Calculated properties

Task: estimate the r2SCAN with HSE06 band edges result for BeAs₂ in C2/c (remark: only lower bounds).
Answer: Fermi-level limit for hole doping measured upward from the top of the valence band -0.82 eV and n-type doping limit below the CBM -0.68 eV

Q: What does r2SCAN with HSE06 band edges give for SrMoN3 in P1?
A: The Fermi-level limit for hole doping measured upward from the top of the valence band is 1.37 eV and the n-type doping limit below the CBM is -0.88 eV.

Q: What does r2SCAN with HSE06 band edges give for LaNb7O12 in P21/c?
A: The Fermi-level limit for hole doping measured upward from the top of the valence band is -0.34 eV and the n-type doping limit below the CBM is -0.12 eV.

Q: What does r2SCAN with HSE06 band edges give for ilmenite-type MgSnO3 in R-3?
A: The Fermi-level limit for hole doping measured upward from the top of the valence band is 2.02 eV and the n-type doping limit below the CBM is 0.06 eV.

Q: What does r2SCAN+rVV10 with HSE06 band edges give for CdZnTe₂ in P3m1?
A: The Fermi-level limit for hole doping measured upward from the top of the valence band is -0.51 eV and the n-type doping limit below the CBM is 0.05 eV.

Task: estimate the r2SCAN with HSE06 band edges result for CaAs₂O₆ in P-31m.
Answer: Fermi-level limit for hole doping measured upward from the top of the valence band 1.40 eV and n-type doping limit below the CBM 0.87 eV

Task: estimate the r2SCAN+rVV10 with HSE06 band edges result for Cd₂Ge₂As₃P in C2.
Answer: Fermi-level limit for hole doping measured upward from the top of the valence band -0.26 eV and n-type doping limit below the CBM -0.33 eV

Task: estimate the r2SCAN with HSE06 band edges result for NaCl-type LiH.
Answer: Fermi-level limit for hole doping measured upward from the top of the valence band 1.98 eV and n-type doping limit below the CBM -0.06 eV